First-principles data

At the PBEsol level, the band of the Si-O stretch of OH bonded to Si (one mode per cell) at the reacting site after the step O-H* + Hf(NEt2)4 → O-Hf(NEt2)3* + HNEt2 on OH-terminated α-cristobalite SiO2(101) with 4.9 single Si-OH groups per nm² (computational cell 1.6 nm² in area) (remark: not checked against measurements; the product may have lower forms; rough, from few k-points) shows an infrared intensity (per cell, summed over both in-plane directions) of 140 km/mol.